Computed values

| compound | case | theory | remark | Zn 1s BE shift (initial state only) vs. mean Zn BE of the defect-free film [eV] | initial-state zinc 1s core-electron binding energy minus that of the same atom without the defect [eV] |
|---|---|---|---|---|---|
| amorphous Ga-Zn oxide (Ga:Zn = 1:1) | Zn atom (neighbours O at 1.87, 1.93, 1.97 and 2.10 Å; nearest metal Zn at 2.85 Å; 2.47 Å from the defect) at an O vacancy (charge +2; the missing O was bonded to 2 Ga and 2 Zn; nearest metals Ga at 2.2 Å, Zn at 2.4 Å, Zn at 2.5 Å, Ga at 2.6 Å and Ga at 3.2 Å) | r2SCAN meta-GGA | not checked against measurements; a learned potential made the glass; without the cell's charged background, about 0.2 eV higher per unit of positive charge; with the core hole its sign may differ | -0.01 | 0.65 |
| amorphous gallium zinc oxide with an atomic Ga:Zn ratio of 1:5 | Zn atom (bonded to 3 O and 1 H; to 4 O without the defect; 1.54 Å from the defect) at an O vacancy holding one H (charge -1; as H on metal; the missing O was bonded to 1 Ga and 2 Zn; nearest metals Ga at 1.5 Å, Zn at 1.5 Å, Zn at 1.9 Å, Zn at 3.1 Å and Zn at 3.2 Å) | r2SCAN meta-GGA | not checked against measurements; a learned potential made the glass; it may ionize in a larger cell; metals trap two of the electrons, and in HSE06 such forms are almost never as stable as charge +1; without the cell's charged background, about 0.2 eV higher per unit of positive charge; with the core hole its sign may differ | 0.39 | 0.84 |
| amorphous In-Ga-Zn oxide (In:Ga:Zn = 1:3:6) | Zn atom (bonded to 4 O; 3.93 Å from the defect) at an O vacancy holding one H (charge +1; as H on metal; the missing O was bonded to 1 Ga and 2 Zn; nearest metals Zn at 1.8 Å, Ga at 1.8 Å, Ga at 2.8 Å, Zn at 2.9 Å and Zn at 3.4 Å) | r2SCAN meta-GGA | not checked against measurements; a learned potential made the glass; without the cell's charged background, about 0.2 eV higher per unit of positive charge; with the core hole its sign may differ | 0.28 | 0.06 |
| amorphous indium zinc oxide with an atomic In:Zn ratio of 1:2 | Zn atom (bonded to 4 O; to 5 O without the defect; 3.71 Å from the defect) at an O vacancy holding one H (charge +1; as H on metal; the missing O was bonded to 2 In and 2 Zn; nearest metals Zn at 1.9 Å, In at 2.0 Å, Zn at 2.3 Å, In at 2.4 Å and Zn at 3.3 Å) | r2SCAN meta-GGA | not checked against measurements; a learned potential made the glass; without the cell's charged background, about 0.2 eV higher per unit of positive charge; with the core hole its sign may differ | 0.06 | 0.21 |
| amorphous In-Ga-Zn oxide (In:Ga:Zn = 5:1:6) | Zn atom (bonded to 4 O; 3.82 Å from the defect) at interstitial H (charge -1; as H on metal; nearest metals Zn at 1.7 Å, In at 1.9 Å, Zn at 2.2 Å, Zn at 3.3 Å and In at 3.5 Å) | r2SCAN meta-GGA | not checked against measurements; a learned potential made the glass; usually not the lowest form at this charge; without the cell's charged background, about 0.2 eV higher per unit of positive charge; with the core hole its sign may differ | 0.28 | -0.09 |
| amorphous InGaZnO_x (In/Ga/Zn molar ratio 1/1/2) | Zn atom (bonded to 4 O; 2.84 Å from the defect) at an O vacancy with one H 3.4 Å away (charge -1; as H on metal; the missing O was bonded to 1 Ga and 3 Zn; the metals nearest to the vacant site are Zn at 1.5 Å, Ga at 1.6 Å, Zn at 2.8 Å, Zn at 3.3 Å and Zn at 3.4 Å) | r2SCAN meta-GGA | not checked against measurements; a learned potential made the glass; metals trap two of the electrons, and in HSE06 such forms are almost never as stable as charge +1; without the cell's charged background, about 0.2 eV higher per unit of positive charge; with the core hole its sign may differ | 0.36 | 0.22 |
| InGaZnO₄ in a low-density amorphous state at 5.53 g/cm³ | Zn atom (bonded to 4 O; 3.24 Å from the defect) at an O vacancy with one H 3.2 Å away (charge -1; as H on metal; the missing O was bonded to 3 In and 1 Ga; the metals nearest to the vacant site are Zn at 1.4 Å, In at 1.8 Å, In at 2.3 Å, Ga at 3.0 Å and Ga at 3.5 Å) | r2SCAN meta-GGA | not checked against measurements; a learned potential made the glass; metals trap two of the electrons, and in HSE06 such forms are almost never as stable as charge +1; includes a lasting rearrangement of the glass; without the cell's charged background, about 0.2 eV higher per unit of positive charge; with the core hole its sign may differ | -0.26 | -0.21 |
| amorphous indium zinc oxide with an atomic In:Zn ratio of 1:3 | Zn atom (bonded to 4 O; 3.61 Å from the defect) at an O vacancy holding one H (charge -1; as H on metal; the missing O was bonded to 1 In and 3 Zn; nearest metals Zn at 1.9 Å, Zn at 2.0 Å, Zn at 2.1 Å, In at 2.2 Å and Zn at 3.1 Å) | r2SCAN meta-GGA | not checked against measurements; a learned potential made the glass; it may ionize in a larger cell; metals trap two of the electrons, and in HSE06 such forms are almost never as stable as charge +1; without the cell's charged background, about 0.2 eV higher per unit of positive charge; with the core hole its sign may differ | -0.38 | -0.13 |
| amorphous In-Ga-Zn oxide (In:Ga:Zn = 4:2:3) | Zn atom (bonded to 4 O; 4.00 Å from the defect) at an O vacancy with one H 3.5 Å away (charge -1; as H on metal; the missing O was bonded to 3 In and 1 Zn; the metals nearest to the vacant site are In at 1.9 Å, In at 2.2 Å, In at 2.2 Å, In at 2.4 Å and Zn at 2.9 Å) | r2SCAN meta-GGA | not checked against measurements; a learned potential made the glass; it may ionize in a larger cell; metals trap two of the electrons, and in HSE06 such forms are almost never as stable as charge +1; without the cell's charged background, about 0.2 eV higher per unit of positive charge; with the core hole its sign may differ | -0.13 | -0.06 |
| amorphous InGaZnO_x (In/Ga/Zn molar ratio 10/1/1) | Zn atom (bonded to 4 O; 3.75 Å from the defect) at interstitial H (charge -1; as H on metal; nearest metals Zn at 1.8 Å, In at 1.9 Å, In at 2.9 Å, In at 3.3 Å and In at 3.4 Å) | r2SCAN meta-GGA | not checked against measurements; a learned potential made the glass; the structure isn't a minimum in HSE06; usually not the lowest form at this charge; without the cell's charged background, about 0.2 eV higher per unit of positive charge; with the core hole its sign may differ | -0.21 | -0.21 |
| amorphous InGaZnO_x (In/Ga/Zn molar ratio 2/3/1) | Zn atom (bonded to 4 O; 3.43 Å from the defect) at an O vacancy (charge +2; the missing O was bonded to 1 In and 2 Ga; nearest metals Ga at 2.4 Å, In at 2.5 Å, Ga at 3.4 Å, In at 3.4 Å and Ga at 3.4 Å) | r2SCAN meta-GGA | not checked against measurements; a learned potential made the glass; includes a lasting rearrangement of the glass; without the cell's charged background, about 0.2 eV higher per unit of positive charge; with the core hole its sign may differ | -0.41 | -0.14 |
| amorphous indium zinc oxide with an atomic In:Zn ratio of 1:5 | Zn atom (bonded to 4 O; 3.81 Å from the defect) at interstitial H (charge -1; as H on metal; nearest metals Zn at 1.7 Å, Zn at 1.8 Å, Zn at 2.2 Å, Zn at 2.7 Å and Zn at 2.7 Å) | r2SCAN meta-GGA | not checked against measurements; a learned potential made the glass; usually not the lowest form at this charge; without the cell's charged background, about 0.2 eV higher per unit of positive charge; with the core hole its sign may differ | -0.43 | -0.10 |